| formula | symmetry | method | result |
|---|---|---|---|
| InMoF6 | R-3 | r2SCAN+U | stiffness matrix element C<sub>11</sub> 43.4 GPa; stiffness matrix element C<sub>12</sub> -2.5 GPa; stiffness matrix element C<sub>13</sub> 26.3 GPa; stiffness matrix element C<sub>33</sub> 70.4 GPa; stiffness matrix element C<sub>44</sub> 42.0 GPa; stiffness matrix element C<sub>14</sub> -20.0 GPa |
| molybdenum(IV) oxide | Fm-3m, cubic | r2SCAN+U | spontaneous magnetization 0.77 T |